First-principles data

| Crystal | Case | Functional | Remark | Result |
|---|---|---|---|---|
| pristine Cu(100) | ordered monolayer of the carboxylic acid C7HF5O2 (R-COOH → RCOO* + ½ H2, R = pentafluorophenyl) | rev-vdW-DF2 | not checked against measurements; a small difference, which magnifies errors | differential reaction energy per molecule from 2.63 to 3.16 molecules/nm² (negative = favorable) -1.5 eV; differential reaction energy per molecule from 3.16 to 3.94 molecules/nm² (negative = favorable) -1.5 eV |
| pristine Ta(110) | ordered monolayer of the phosphonic acid C12H11O3P (R-PO(OH)2 → RPO3H* + ½ H2, R = biphenyl-4-yl) | optB88-vdW on rev-vdW-DF2 geometries | not checked against measurements; a small difference, which magnifies errors; at one density or more, a proton has passed between the heads, so the equation gives their average form | differential reaction energy per molecule from 4.35 to 5.21 molecules/nm² (negative = favorable) -1.3 eV |